Computed values

HgAu<sub>2</sub>O<sub>4</sub> (I4<sub>1</sub>/a) | r²SCAN+rVV10 | magnetic moment 0.00 Bohr magnetons per atom
CaMo6S8 (R-3) | DFT-r2SCAN | magnetic moment 0.00 Bohr magnetons per atom
TlLa<sub>2</sub>I<sub>2</sub> (P-3m1) | r²SCAN+rVV10 | magnetic moment 0.00 Bohr magnetons per atom
TaPo<sub>2</sub>Te<sub>3</sub> (Cmcm) | vdW-DF-cx | magnetic moment 0.00 Bohr magnetons per atom
Ga<sub>2</sub>GeSe (I-42d) | HSEsol | magnetic moment 0.00 Bohr magnetons per atom
Ba<sub>5</sub>O<sub>4</sub> (I4/mmm) | optB86b-vdW | magnetic moment 0.00 Bohr magnetons per atom
ordered Li<sub>2</sub>ZnGa<sub>0.5</sub>Al<sub>0.5</sub> (P-4m2) | DFT-r2SCAN | magnetic moment 0.00 Bohr magnetons per atom
FeNiB<sub>2</sub> (P2<sub>1</sub>/m) | DFT-r2SCAN | magnetic moment 0.00 Bohr magnetons per atom
Ni<sub>6</sub>SiO<sub>8</sub> (Fm-3m) | DFT-HSE06 | magnetic moment 0.00 Bohr magnetons per atom
MgZrRhTl (F-43m) | DFT-r2SCAN | magnetic moment 0.00 Bohr magnetons per atom
Gd3BiTi4O14 (P21) | r²SCAN+U (remark: the magnetic order is undecided) | magnetic moment 0.00 Bohr magnetons per atom
Rb<sub>6</sub>NaYZr<sub>2</sub>As<sub>6</sub> (Ibam) | DFT-r2SCAN | magnetic moment 0.00 Bohr magnetons per atom
Rb<sub>12</sub>Ag<sub>3</sub>O<sub>5</sub> (P-3m1) | r²SCAN+rVV10 | magnetic moment 0.00 Bohr magnetons per atom
MgIrAl<sub>2</sub> (P4<sub>2</sub>/mnm) | DFT-HSE06 | magnetic moment 0.00 Bohr magnetons per atom
LaMgIO<sub>6</sub> (P-31c) | DFT-HSE06 | magnetic moment 0.00 Bohr magnetons per atom
ordered Na<sub>1.5</sub>Li<sub>1.5</sub>Ge (P6<sub>3</sub>/mcm) | DFT-r2SCAN | magnetic moment 0.00 Bohr magnetons per atom